Computed values

Calculations on the (110) face of Al₂NP (space group Pmc2₁) (15.1 Å film) with HSE06 yield a calculated lowest direct bandgap of 2.220 eV.
With HSE06, we obtain for the (010) surface of LiNd2O3H (space group Immm) (3.6 Å film) a calculated energy gap of 4.2 eV.